Computed values

Compound & Symmetry & Theory & Remark & Elastic tensor component C$_{11}$ [GPa] & Elastic tensor component C$_{12}$ [GPa] & Elastic tensor component C$_{13}$ [GPa] & Elastic tensor component C$_{33}$ [GPa] & Elastic tensor component C$_{44}$ [GPa] \\
\hline
rhombohedral ZnSn$_{3}$S$_{4}$ & R$\bar{3}$m, rhombohedral & PET-MAD-S 1.6 (machine-learned potential) & - & 70.04 & 64.82 & 51.07 & 101.3 & 27.08 \\
CaZnSe2 & I-42d & WC & doubtful: the cell is unstable against strain in DFT & 108.3 & 48.68 & 30.98 & 25.17 & 8.98 \\